Simulation summary

LDA run on Na2AgAuTe2 (space group P-6m2) finished: density of states within about 0.2 eV of the Fermi level = 0.028 states/eV per atom
GAM run on TaW2S6 (space group Cm, No. 8), -1.6% uniaxial strain parallel to [010] finished: density of states within about 0.2 eV of the Fermi level = 0.317 states/eV per atom
r2SCAN run on ZnLa2C2 (space group I4/mmm) finished: density of states within about 0.2 eV of the Fermi level = 0.282 states/eV per atom
LDA run on PdNi3Ge2 (space group P4mm, No. 99) finished: density of states within about 0.2 eV of the Fermi level = 0.195 states/eV per atom
PBEsol+SOC run on TaNbCo3Ni3 (space group Amm2, No. 38) finished: density of states within about 0.2 eV of the Fermi level = 0.734 states/eV per atom, largest spin moment on one atom = 0.250 μB, largest orbital moment on one atom, in size = 0.010 μB
vdW-DF2 run on cubic perovskite BaNbO3, pressurized to 2 GPa finished: density of states within about 0.2 eV of the Fermi level = 0.289 states/eV per atom, shear modulus (Hill average) = 88.59 GPa, Young's modulus (Hill average) = 225.1 GPa, elastic constant C11 = 297.6 GPa, elastic constant C12 = 96.36 GPa, elastic constant C44 = 81.35 GPa
TM run on RuPt2Ni2Co5 (space group P4mm, No. 99) finished: density of states within about 0.2 eV of the Fermi level = 1.159 states/eV per atom, spin polarisation near the Fermi level = -54.52 %, largest spin moment on one atom = 1.933 μB
PBEsol run on Ta2AlC MAX phase finished: density of states within about 0.2 eV of the Fermi level = 0.343 states/eV per atom
BLYP run on LaPdSi2 (space group Cmcm, No. 63) finished: density of states within about 0.2 eV of the Fermi level = 0.408 states/eV per atom
HSE06 run on PtSnMoS6 (space group P3m1), on the lattice of PtSnMoSe6 finished: density of states within about 0.2 eV of the Fermi level = 0.116 states/eV per atom
r2SCAN run on ZrCo2Ga (space group Fm-3m, No. 225), using the ZrPd2Ga cell parameters finished: density of states within about 0.2 eV of the Fermi level = 1.184 states/eV per atom, mean Fermi velocity = 2.404 10⁵ m/s, spin polarisation near the Fermi level = -45.15 %, largest spin moment on one atom = 1.466 μB
PBEsol+U run on Zr2AlO (space group P6_3/mmc, No. 194), using the Ti2AlO cell parameters finished: density of states within about 0.2 eV of the Fermi level = 0.551 states/eV per atom
r²SCAN-L run on ZrAgF6 (space group Fm-3m, No. 225) finished: density of states within about 0.2 eV of the Fermi level = 0.746 states/eV per atom
PBEsol run on Rh6Pt (space group C2/m, No. 12), +1.6% [010] uniaxial strain, lateral dimensions fixed finished: density of states within about 0.2 eV of the Fermi level = 1.414 states/eV per atom, energy relative to the unstrained cell = 4.892 meV/atom, uniaxial stress, positive in tension = 6.925 GPa
LDA run on Hf4Zr2FeAs2 (space group Amm2), -2% uniaxial strain along [010] finished: density of states within about 0.2 eV of the Fermi level = 0.936 states/eV per atom
PBEsol run on Ti2Ta2Nb2C3 (space group C2/m, No. 12), +0.75% uniaxial strain parallel to [100] finished: density of states within about 0.2 eV of the Fermi level = 0.516 states/eV per atom, energy relative to the unstrained cell = 0.331 meV/atom, uniaxial stress, positive in tension = 0.986 GPa
r2SCAN run on Ti3Pd5 (space group P4/mmm, No. 123), +1.2% uniaxial strain parallel to [100] finished: density of states within about 0.2 eV of the Fermi level = 0.633 states/eV per atom, energy relative to the unstrained cell = 0.430 meV/atom, uniaxial stress, positive in tension = 0.661 GPa
r2SCAN run on RhCo5Ni4 (space group P3m1, No. 156), (0001) biaxial strain, ε = -2.25% finished: density of states within about 0.2 eV of the Fermi level = 0.784 states/eV per atom, spin polarisation near the Fermi level = -62.59 %, largest spin moment on one atom = 1.947 μB
HSEsol run on Ba2PtCoSb2 (space group P-6m2, No. 187) finished: density of states within about 0.2 eV of the Fermi level = 0.198 states/eV per atom, spin polarisation near the Fermi level = -19.18 %, largest spin moment on one atom = 2.151 μB
HSE06 run on AuCu2Mg (space group I-4m2, No. 119) finished: density of states within about 0.2 eV of the Fermi level = 0.242 states/eV per atom, mean Fermi velocity = 13.65 10⁵ m/s
vdW-DF2 run on Cs2LiVI6 (space group P-3m1, No. 164), +1% uniaxial strain parallel to [0001] finished: density of states within about 0.2 eV of the Fermi level = 0.721 states/eV per atom, spin polarisation near the Fermi level = 99.31 %, largest spin moment on one atom = 2.187 μB, energy relative to the unstrained cell = 0.319 meV/atom, uniaxial stress, positive in tension = 0.238 GPa
r²SCAN+rVV10 run on Mo2GaC MAX phase (space group P63/mmc) finished: density of states within about 0.2 eV of the Fermi level = 0.536 states/eV per atom
r²SCAN+D3(BJ) run on fcc elemental silver, under biaxial strain of +1.5% in the (110) plane, other dimensions fixed finished: density of states within about 0.2 eV of the Fermi level = 0.264 states/eV per atom, mean Fermi velocity = 14.56 10⁵ m/s
rev-vdW-DF2 run on titanium(III) oxychloride (space group Pmmn, No. 59), -2.25% uniaxial strain parallel to [010] (remark: doubtful: the average over energy may be far from the value at the Fermi level itself, and can even change the other way) finished: density of states within about 0.2 eV of the Fermi level = 0.507 states/eV per atom
HSE06 run on Sc2AuGa3 (space group P3m1) finished: density of states within about 0.2 eV of the Fermi level = 0.173 states/eV per atom
vdW-DF2 run on W2SnS6 (space group P3m1, No. 156), under biaxial strain of -3% in the (0001) plane, other dimensions fixed finished: density of states within about 0.2 eV of the Fermi level = 0.118 states/eV per atom
SOGGA run on CsAg3F6 (space group Cmmm, No. 65) finished: density of states within about 0.2 eV of the Fermi level = 0.395 states/eV per atom
PBEsol run on Cd6Si2NF (space group Fm-3m) finished: density of states within about 0.2 eV of the Fermi level = 0.383 states/eV per atom
PBEsol+SOC run on YPo (space group Fm-3m) finished: density of states within about 0.2 eV of the Fermi level = 0.656 states/eV per atom
r²SCAN+rVV10 run on V2RhS4Se2 (space group P3m1, No. 156) finished: density of states within about 0.2 eV of the Fermi level = 0.361 states/eV per atom, spin polarisation near the Fermi level = -39.32 %, largest spin moment on one atom = 1.035 μB
LDA run on TiMn2Ga5 (space group I4/mmm, No. 139) finished: density of states within about 0.2 eV of the Fermi level = 0.433 states/eV per atom, spin polarisation near the Fermi level = -6.80 %, largest spin moment on one atom = 2.362 μB
PBEsol run on copper(I) oxide (space group P4_2/mnm, No. 136) finished: density of states within about 0.2 eV of the Fermi level = 0.143 states/eV per atom